## YAG (Y3Al5O12) (Ia-3d), K on Y's site
DD-RSH-CAM results
0–0 transition energy for electron capture starting from charge state -1: 5.23 eV
Franck–Condon shift for electron capture at charge -1: 1.51 eV
average phonon energy for electron capture in charge state -1: 67 meV
lower bound on the HR factor for electron capture at charge -1: 22.5
classical ΔEb for nonradiative electron capture at charge -1: 2.30 eV
emission maximum assuming radiative electron capture by a center of charge -1: 3.72 eV

## regular Si-Si bond with added H and OH near the interface of SiO2 on Si(001), 0.2 Å into the amorphous SiO2 from interface 2
r2SCAN meta-GGA results
remark: one site in one model; its depth differs with its charge; this method missed its lab check
O-H bond distance, charge state 0: 0.960 Å
oxygen–hydrogen harmonic stretching wavenumber, charge state 0: 3841 cm⁻¹
anharmonic ν(O-H), q = 0: 3674 cm⁻¹
harmonic O–deuterium stretch wavenumber, q = 0: 2796 cm⁻¹
ν_anh(O-D), charge 0: 2707 cm⁻¹

## Ni(CH2CHCH2)Cp adsorbed on Si-terminated NiSi2(111) precovered with 7.8 Cl per nm², 1.15 nm² cell
rev-vdW-DF2 results
remark: this method missed its lab check on clean surfaces; it binds differently on the clean surface
adsorption energy penalty vs. the clean surface (positive = weaker binding): 1.05 eV

## hydroxylated (001) surface of monoclinic HfO2 with 7.6 bridging OH groups per nm², C atom (in C3H8HfN; bonded to 3 H and N) of the adsorbed product of the step O-H* + (O)2Hf(NEtMe)2* → (O)3Hf(NEtMe)* + HNEtMe (earlier: Hf(NEtMe)4 binds at O-H and loses NEtMe as HNEtMe, then the grafted group loses NEtMe as HNEtMe to another O-H), coverage 0.95 per nm²
HSE06 ΔSCF on r2SCAN+rVV10 geometries results
remark: not checked against measurements; the product may have lower forms
core-level C 1s binding-energy shift relative to C bonded to 3 H and N in gaseous Hf(NEtMe)4, a mean over 4 such atoms: 0.15 eV

## Ta2N (P-31m), Cr atom occupying a Ta lattice site
r2SCAN meta-GGA results
net Bader charge of chromium: 0.73 e
local magnetic moment on Cr: 2.48 μB
defect relaxation volume: -3.1 Å3
shortest Cr-N interatomic distance: 2.07 Å

## an O vacancy with added F near the interface of orthorhombic Hf0.5Zr0.5O2(100) on amorphous SiO2, 0.3 Å into the orthorhombic Hf0.5Zr0.5O2 from interface 2
HSE06 hybrid DFT results
remark: one site in one model; the defect moves or rebonds away from this site; includes a wider rearrangement of the stack; not checked against measurements
Eb(F) at constant q = +1 (vs. free F atom, Eb > 0 means bound): 6.09 eV
binding energy (positive if bound) relative to a free F atom (Fermi level at the VBM of orthorhombic Hf0.5Zr0.5O2): 1.66 eV
binding energy (positive if bound) relative to a free F atom (Fermi level at mid-gap of orthorhombic Hf0.5Zr0.5O2): 4.44 eV
binding energy (positive if bound) relative to a free F atom (Fermi level at the CBM of orthorhombic Hf0.5Zr0.5O2): 3.17 eV

## bare Mo(110) surface, ordered monolayer of the thiol C7H8S (R-SH → RS* + ½ H2, R = benzyl)
optB88-vdW on rev-vdW-DF2 geometries results
remark: not checked against measurements; a small difference, which magnifies errors
reaction energy per additional molecule as coverage goes from 3.58 to 4.09 nm⁻² (negative if favourable): -2.7 eV
reaction energy per additional molecule as coverage goes from 4.09 to 4.77 nm⁻² (negative if favourable): -2.2 eV

## the reaction SiH4* → SiH3* + H* on Ir(111) precovered with 1.9 acac per nm², 1.61 nm² cell, acac: acetylacetonate
r2SCAN+rVV10//rev-vdW-DF2 results
remark: the same calculation in rev-vdW-DF2 missed its lab check on clean surfaces' barriers; the path may rise further; any barrier to entering the layer is left out; only an estimate, as no saddle converged
transition-state energy referenced to the vapour-phase reactant: -0.02 eV

## gaseous W(C2Me2)(CO)5, name: (2-butyne)pentacarbonyltungsten
ωB97X-D3(BJ) results
Hirshfeld atomic charge of W: 0.04 e
Hirshfeld charge on the 2-butyne ligand: 0.06 e
lowest Hirshfeld charge on any carbonyl ligand: -0.07 e
highest sum of the C and O Hirshfeld charges within one carbonyl ligand: 0.00 e

## pristine Si0.5Ge0.5(100) in the p(2×2) asymmetric-dimer configuration, recoil ejection of Ge from the surface, kick along the outward normal to the Ge atom, which has 3 Ge-Ge and 1 Ge-Si bonds to the surface and lies 1.50 Å below the highest atom, 1.22 nm² cell at 0 K
HSE06 on r2SCAN geometries results
remark: not checked against measurements
energy required to fully detach neutral Ge without re-optimisation of any atomic positions: 6.87 eV

## additional lanthanum atom in the amorphous Nb2O5 matrix, charge +3, mean over cells
r2SCAN meta-GGA results
remark: a learned potential made the glass
Bader net charge qB of La at the initial site of the migration path: 2.27 e
total magnetic moment in the initial state of migration: 0.0 μB
shortest interatomic distance to La in the initial state of migration: 2.34 Å
strain energy of the amorphous host at the initial state of the hop: 2.37 eV

## Al7BN8 (Cm), Co atom occupying an Al lattice site, an ordered alloy, on the 4b site with 4 N neighbours at a mean 1.90 Å
DD-RSH-CAM results
remark: less sure for a partly filled d or f shell; this method missed its lab check
(+3/+2) defect level above the top of the valence band: 0.76 eV
(+3/+2) defect level below the bottom of the conduction band: 5.13 eV
(+2/0) defect level above the top of the valence band: 1.57 eV
(+2/0) defect level below the bottom of the conduction band: 4.32 eV
(0/-1) defect level above the top of the valence band: 2.32 eV
(0/-1) defect level below the bottom of the conduction band: 3.58 eV

## one Ti atom on free-standing pristine monolayer 1H-WSe2, at 2% biaxial tension
r2SCAN+rVV10 results
remark: this method missed its lab check; at its deepest site the atom has taken the place of one W, which it pushed off
Eb at the lowest-energy site, relative to the free atom (positive = bound): 2.87 eV
most favourable site energy per Ti atom relative to bulk Ti: 2.00 eV

## F diffusion along the Rh(111)/N-terminated TiN(111) coincidence interface, matched at 16:13 surface cells, rotated by 13.9°, TiN strained by -0.4% and -0.4%
r2SCAN meta-GGA results
remark: this method missed its lab check; an idealized interface
sum of migration energy along [-101] and any defect formation energy: 1.74 eV
sum of migration energy along [1-21] and any defect formation energy: 1.74 eV

## gaseous TiCl3(hfac)⁻, doublet, anion of: trichloro(hexafluoroacetylacetonato)titanium
ωB97X-D3(BJ) results
shortest distance from the central titanium atom to a ligand chlorine atom: 2.293 Å
longest Ti–Cl distance from the central atom to a ligand: 2.314 Å
shortest distance from the central titanium atom to a ligand oxygen atom: 2.037 Å
longest Ti–O distance from the central atom to a ligand: 2.213 Å
smallest chlorine–titanium–chlorine angle: 98 °
θ_max(Cl–Ti–Cl): 132 °

## antiparallel bilayer of GaSe-type InS on ZrSe2 sliding from AbC AccA to AbC BaaB stacking, sites lettered from the bottom, anions in capitals, strained to a common lattice
HSE06-D3(BJ) on r2SCAN+rVV10 geometries results
remark: not checked against measurements
change in the electrostatic potential rise from the vacuum below to the vacuum above: -26.1 mV
switchable 2D polarisation (half the magnitude of the change in vertical dipole per unit area): 0.115 pC/m

## Mo in place of one Si atom in the top plane of the Si/Ti-terminated C54-TiSi2(131) surface, axes a < b < c
rev-vdW-DF2 results
remark: this method missed its lab check on pure metals
E_f(Mo_Si) with respect to solid Mo and Si: 1.71 eV
solute segregation energy (zero at the corresponding site 4.6 Å deep, negative where this site is more stable): 0.02 eV

## an O vacancy with added 2 F near the interface of monoclinic HfO2(001) on amorphous SiO2, 0.7 Å into the monoclinic HfO2 from interface 1
HSE06 hybrid DFT results
remark: one site in one model; a metastable level; includes a wider rearrangement of the stack; involves a charge at which the stack's own anions bond to each other; this method missed its lab check
E(+2/+1) − Ev, m-HfO2: 1.26 eV

## amorphous gallium-zinc oxide (1:1 Ga:Zn), O atom (bonded to 1 Ga and 2 Zn; 2.77 Å from the defect) at an O vacancy holding one H (charge +1; as H on metal; the missing O was bonded to 1 Ga and 2 Zn; nearest metals Ga at 1.7 Å, Zn at 2.0 Å, Zn at 2.2 Å, Zn at 2.9 Å and Zn at 3.8 Å)
r2SCAN meta-GGA results
remark: such values missed their lab check; a learned potential made the glass
oxygen-17 quadrupolar coupling C_Q: 5.33 MHz
EFG asymmetry parameter η: 0.43

## Ge(100)-2×1 surface saturated with H–Ge–Ge–OH dimers, all oriented the same way within a row, In atom (in C2H6In; bonded to 2 C, and to 2 O of the surface) of reacted InMe3 (split into C2H6In (on O) and CH3 (on Ge)), coverage 0.78 per nm²
r2SCAN on r2SCAN+rVV10 geometries results
remark: other products may be lower
Bader charge on In in the ground state: 1.39 e
Bader charge on In in the core-hole state, including the charge of the hole: 1.79 e
gain in QTAIM electron population of the adsorbate due to the core hole (exaggerates the charge transfer): 0.25

## bare TiN(100) surface, surface Ti atom (bonded to 5 N, and to C of the adsorbate; 0.1 Å above the adsorbate-free surface's top heavy atom; one of 2 alike) beside the adsorbed product of the step InMe2* → InMe* + Me* (earlier: InMe3 dissociates at its bond to Me), coverage 0.86 per nm²
RPBE ΔSCF on r2SCAN+rVV10 geometries results
remark: its lab check passed, but had no case like this; the program warned about the relaxation's electronic state; its calibration, in a metal, may not carry over; the product may have lower forms
binding energy of the Ti 2p3/2 photoemission line (zero at the Fermi level, calibrated using one measured line): 455.08 eV

## cubic diamond (C), substitutional As dopant complexed with the C self-interstitial, charge -1, Cs symmetry, local vibrational mode: the 2nd highest of 5 found about its light atoms
HSE06 at r2SCAN's lattice results
remark: the defect has a further local mode, which wasn't calculated
harm. freq.: 1679 cm⁻¹

## Ni2Si (Pnma), Ga diffusing by the vacancy mechanism, on Ni's site, paired with a vacancy of Ni, axes b < a < c
optB86b-vdW on r2SCAN geometries results
remark: the same calculation in r2SCAN missed its lab check
activation energy of diffusion at a fixed vacancy concentration: 0.92 eV

## a shorted capacitor of polar (Pca21) Hf0.5Zr0.5O2 (001) on Ti-ended TiN(111) and under Mo(110), 8 cation planes thick, ordered alloy, rock-salt TiN and bcc Mo strained to fit the film, abrupt single-domain model, polarization counted from cubic fluorite, polarized away from the top interface
TASK on r2SCAN+rVV10 geometries results
remark: the same calculation in HSE06 missed its lab check; the film became distorted at an interface
electron barrier height for polarization directed away from the interface: 1.77 eV
electron injection barrier at the electrode to which the polarization points: 0.53 eV
hole Schottky barrier height with polarization pointing away from the interface: 3.52 eV
depth of the valence-band maximum below the electrode Fermi level (P toward the interface): 4.76 eV

## alpha-GaN, Si atom occupying a Ga lattice site complexed with F in an interstitial position, charge 0, Cs symmetry, local vibrational mode: the 3rd highest of 10 found about its light atoms
r2SCAN meta-GGA results
remark: further local modes may be missing; may lie within the host's longitudinal optical band
harm. freq.: 780 cm⁻¹
harmonic wavenumber for ²⁸Si → ³⁰Si isotopic substitution at the Si atom of the defect: 779 cm⁻¹

## clean Ru(0001) surface, band of the in-plane vibration of H bonded to three Ru (mixed with the up-and-down vibration of H bonded to three Ru; the higher in wavenumber of 2 such; one mode per cell) at the reacting site before the step SiH3* → SiH2* + H* (earlier: SiH4 dissociates at its bond to H), 1.0 nm² cell
r2SCAN+rVV10 results
remark: other bonds also changed, which the equation doesn't show
relative weight of the specified vibration in the band: 76 %

## clean NiSi(010) (Pnma setting, b the shortest axis), intact adsorbed SO2, coverage 0.89 per nm²
r2SCAN on r2SCAN+rVV10 geometries results
remark: the thin slab distorts; the surface is metastable, as it has a lower form
work function of the adsorbate-covered surface: 4.87 eV

## amorphous SiO2 with 4.1 OH per nm², band of the bend of OH bonded to Si (mixed with the motion of the slab's own bonds; the higher in wavenumber of 2 such; one mode per cell) at the reacting site before the step O-H* + Si2Cl6 → O-Si(SiCl3)Cl2* + HCl (SiCl3 = trichlorosilyl), 1.5 nm² cell
rev-vdW-DF2 results
remark: not checked against measurements; one small patch, and a learned potential made the glass; less sure, as it couples to atoms that were held
out-of-plane IR intensity per cell: 87 km/mol

## amorphous gallium-zinc oxide (1:5 Ga:Zn), O atom (bonded to 4 Zn; 3.72 Å from the defect) at interstitial H (charge +1; as a hydroxyl; nearest metals Zn at 2.4 Å, Zn at 2.5 Å, Zn at 2.5 Å, Zn at 2.6 Å and Zn at 2.6 Å)
r2SCAN meta-GGA results
remark: not checked against measurements; a learned potential made the glass; without the cell's charged background, about 0.2 eV higher per unit of positive charge; with the core hole its sign may differ
initial-state chemical shift of the O 1s binding energy from its mean in the defect-free film: -0.01 eV
initial-state O 1s core-level shift (CLS) from the same atom's binding energy in the pristine structure: -0.05 eV

## pristine Si(001)(2×1), band of the antisymmetric Ge-H stretch of GeH3 bonded to Ge (2 modes per cell) at the reacting site after the step GeH4(g) → GeH3* + H* (at neighbouring atoms of two dimers in one row (bare Ge and bare Ge)), 2.4 nm² cell
rev-vdW-DF2 results
remark: not checked against measurements; the product may have lower forms
out-of-plane IR intensity per cell: 13 km/mol

## single indium atom supported on bare m-ZrO2(-111)
DFT (PBEsol) results
remark: the same calculation in r2SCAN+rVV10 missed its lab check on barriers
ΔE_hop, easy direction: 0.380 eV
Ed (hopping, second easiest direction): 0.477 eV

## hexagonal La2O3 (P-3m1), vanadium (V, which isn't a vacancy) on La's site, net spin 2 μB at charge 0 and 3 μB at charge -1
r2SCAN meta-GGA results
remark: one vibration describes it poorly; from an extrapolated curve; such barriers missed their lab check, and real ones can be far lower
classical activation energy for electron capture at charge 0, from the CC diagram: 0.18 eV
Eb (Marcus), electron capture, q = 0: 0.19 eV